DFT results

reaction AlH3(N(CH3)3)* → AlH3* + N(CH3)3* on Ru(0001) precovered with 1.3 hfac per nm², 1.59 nm² cell, hfac: hexafluoroacetylacetonate by rev-vdW-DF2 => Al-N bond length in the transition state (breaking bond) 3.02 Å, imaginary frequency of the transition state (magnitude, rigid slab) 63 cm-1, transition-state net Bader charge of the adsorbate 0.71 e, change in forward activation energy on including zero-point energy -0.10 eV